K2LiIrH6 (P-3m1)
functional: r2SCAN
effective mass of electrons in the (001) plane: 0.89 m_e
effective mass of electrons along the crystallographic c axis: 0.78 m_e

CaNi4O8 (R-3m)
functional: r²SCAN+U
effective mass of electrons in the (001) plane: 1.8 m_e
effective mass of electrons along the crystallographic c axis: 5.7 m_e

FeNbF6 (P-1)
functional: r²SCAN+U
effective mass of electrons at an angle of 29° to the crystallographic c axis: 6.3 m_e
m_e* (44° from a*): 8.7 m_e
electron effective mass at 39° from the a axis: 26 m_e

PdPtF6 (R-3)
functional: r2SCAN
effective mass of electrons in the (001) plane: 3.0 m_e
effective mass of electrons along the crystallographic c axis: 3.3 m_e

RbGdCdS3 (Cmcm)
functional: r²SCAN+rVV10
effective mass of electrons along the crystallographic c axis: 11 m_e
electron m* (∥ a): 17 m_e

C13H9N3O6S2 (P-1)
functional: r²SCAN+rVV10
m_e* at 7° from b: 4.2 m_e
m_e* at 23° from [101]: 7.2 m_e
m_e* at 22° from [10−1]: 10 m_e

PTeSe3 (P21/c)
functional: r²SCAN+rVV10
m_e* (19° from a*): 0.47 m_e
effective mass of electrons at an angle of 19° to the crystallographic c axis: 2.0 m_e
electron effective mass along the b axis: 3.5 m_e

Cs2TiTe3 (Cmcm)
functional: r²SCAN+rVV10
effective mass of electrons along the crystallographic c axis: 0.26 m_e
electron m* (∥ a): 27 m_e
electron effective mass along the b axis: 40 m_e

melilite-type Eu2Be2SiO7
functional: r2SCAN
effective mass of electrons in the (001) plane: 9.2 m_e
effective mass of electrons along the crystallographic c axis: 42 m_e

CoVS3 (P2_1/m)
functional: r²SCAN+rVV10
electron effective mass along the b axis: 1.4 m_e
m_e* at 4° from [10−1]: 1.4 m_e
m_e* (21° from a*): 4.7 m_e

CaAlSiO4F (C2/c)
functional: r2SCAN
effective mass of electrons at an angle of 6° to the crystallographic c axis: 0.42 m_e
electron effective mass along the b axis: 0.55 m_e
m_e* (6° from a*): 0.56 m_e

Ba3PuRe2N8 (P-3m1)
functional: r2SCAN
effective mass of electrons in the (001) plane: 9.5 m_e
effective mass of electrons along the crystallographic c axis: 6.2 m_e

selenate jarosite KFe3(SeO4)2(OH)6
functional: r²SCAN+U
effective mass of electrons in the (001) plane: 4.6 m_e

K2ZnSe2 (Ibam)
functional: r²SCAN+rVV10
effective mass of electrons along the crystallographic c axis: 0.24 m_e
electron m* (∥ a): 0.27 m_e
electron effective mass along the b axis: 0.28 m_e

Ba6As2NBr3 (C2/m)
functional: r²SCAN+rVV10
m_e* at 3° from [101]: 0.52 m_e
electron effective mass along the b axis: 0.62 m_e
effective mass of electrons in the [10−1] direction: 0.70 m_e

C16H17N3O3 (P-1)
functional: r²SCAN+rVV10
electron m* (∥ a): 3.5 m_e

BaSrGdSbO6 (P-1)
functional: r2SCAN
m_e* at 15° from [110]: 0.45 m_e
m_e* at 15° from [1−10]: 0.48 m_e
electron effective mass at 3° from the normal to the ab plane: 0.56 m_e

Fr2NaSb (P63/mmc)
functional: r²SCAN+rVV10
effective mass of electrons in the (001) plane: 0.13 m_e
effective mass of electrons along the crystallographic c axis: 0.17 m_e

Ba2HfS4 (Pnma)
functional: r²SCAN+rVV10
electron m* (∥ a): 0.55 m_e
effective mass of electrons along the crystallographic c axis: 0.57 m_e
electron effective mass along the b axis: 0.61 m_e

La3MoO7 (Cmcm)
functional: r²SCAN+U
effective mass of electrons along the crystallographic c axis: 0.84 m_e
electron effective mass along the b axis: 1.2 m_e
electron m* (∥ a): 2.1 m_e

SbBO3 (P2_1/c)
functional: r²SCAN+rVV10
electron effective mass along the b axis: 0.79 m_e
m_e* at 22° from [101]: 0.89 m_e
m_e* at 7° from [10−1]: 1.5 m_e

C2H6AuO2PS2 (P-1)
functional: r²SCAN+rVV10
effective mass of electrons along the crystallographic c axis: 0.27 m_e
m_e* at 22° from [110]: 15 m_e
m_e* at 15° from [1−10]: 30 m_e

Li2Nb2SeS3 (P3m1)
functional: r2SCAN
effective mass of electrons in the (001) plane: 0.72 m_e
effective mass of electrons along the crystallographic c axis: 0.50 m_e

NaSnF5 (C2/c)
functional: r2SCAN
effective mass of electrons along the crystallographic c axis: 0.65 m_e
electron effective mass along the b axis: 0.75 m_e
effective electron mass along a*: 0.83 m_e